Computed values

compound  symmetry  case  method  remark  result
Y₃C₂  R-3m  -  LDA  -  density of states within about 0.2 eV of the Fermi level 0.372 states/eV per atom
AgAl8  I4/mmm  (001) surface, 8.0 Å film  r2SCAN+SOC  -  work function 4.47 eV
LaScRhSi₂  I-4m2  -  PBEsol  -  bulk modulus 116 GPa
TlCO₂H  Pnna  (001) surface plane, 5.8 Å thick  r2SCAN+SOC  -  ionization potential 6.65 eV
ScInCrO6  Fmm2  -  r2SCAN  -  median energy of the optical transitions 5.635 eV; energy of mixing from In2CrO6 and Sc2CrO6 in the I-42m structure 15.68 meV/atom
Pd₅AuAs  P4/mmm  Pd-site Zn (11-fold site), 1 out of 20  r2SCAN  -  lattice constant a 3.975 Å; lattice constant c 7.087 Å; mean distance from the doped site to its 2 nearest neighbours 2.609 Å; change in volume per atom 0.206 %
Ca₃AgIn₂  P4/mmm  -  HSE06  doubtful: it includes the strain energy of another functional's geometry  formation energy -0.41 eV per atom
CrRu₃  Pmmn  (100) surface plane, 8.4 Å thick  r2SCAN+rVV10  -  surface energy 2.97 J/m²